formula, system, functional, remark, "average reaction energy per adsorbate (uncoated surface and gas as reference, negative = favourable) [eV]"
α-quartz SiO2(0001) surface with a geminal silanol density of 9.7 nm⁻², "ordered monolayer of the silanetriol C2H8O3Si (O-H* + R-Si(OH)3 → O-Si(OH)2R* + H2O, R = ethyl), molecules packed at 4.87 per nm², 1 to a cell", BEEF-vdW on rev-vdW-DF2 geometries, not checked against measurements; the silanes aren't cross-linked, -0.25
bare Cu(111), "ordered monolayer of the phosphonic acid C18H39O3P (R-PO(OH)2 → RPO3* + H2, R = octadecyl), 5.21 molecules per nm², 2 per cell", BEEF-vdW on rev-vdW-DF2 geometries, not checked against measurements; includes a rearrangement of the surface, -0.96